Simulation summary

| formula | symmetry | system | method | defect formation enthalpy ΔHf [eV] |
|---|---|---|---|---|
| layered LiVO2 | R-3m, no. 166 | neutral O-site vacancy (v_O), O-rich growth conditions | r2SCAN+U | 6.01 |
| Ba2CdAs2 | Ibam | neutral Cd vacancy, Cd-rich | r2SCAN | 1.45 |
| BaLaCuO4 | I4mm, no. 107 | neutral O-site vacancy (V_O), O-rich growth conditions | r2SCAN | 1.29 |
| CdAl2Se4 | I-42m | neutral Cd vacancy, Cd-rich | r2SCAN+rVV10 | 2.82 |
| hexagonal perovskite barium nickelate | - | neutral O-site vacancy (V_O), O-rich growth conditions | r2SCAN | 2.17 |
| Li2Si2O5 | Ccc2 | neutral Si vacancy, Si-rich | r2SCAN | 13.91 |
| Sr5La7Cu12O36 | C2 | neutral O vacancy, O-rich | r2SCAN | 0.10 |
| dolomite-type BaSn(BO3)2 | - | neutral O-site vacancy (V_O), O-rich growth conditions | r2SCAN | 5.30 |
| K4CdAs2 | R-3m, no. 166 | neutral Cd-site vacancy (V_Cd), Cd-rich growth conditions | r2SCAN | 1.83 |
| ilmenite sodium bismuthate | - | neutral O-site vacancy (V_O), O-rich growth conditions | r2SCAN | 1.62 |
| Ca3CdS4 | C2/m | neutral Cd vacancy, Cd-rich | r2SCAN+rVV10 | 4.65 |
| LiAl3B2O8 | Pmc2_1, no. 26 | neutral B-site vacancy (V_B), B-rich growth conditions | r2SCAN | 9.61 |
| Na2CdSiO4 | I-4, no. 82 | neutral Cd-site vacancy (V_Cd), Cd-rich growth conditions | PBEsol | 5.19 |
| Ta2N | P-31m | neutral N vacancy, N-rich | r2SCAN | 3.43 |
| 1:2 ordered perovskite barium magnesium niobate | - | neutral O-site vacancy (V_O), O-rich growth conditions | r2SCAN | 6.52 |
| MgAlBO4 | Pnma | neutral Mg vacancy, Mg-rich | r2SCAN | 10.49 |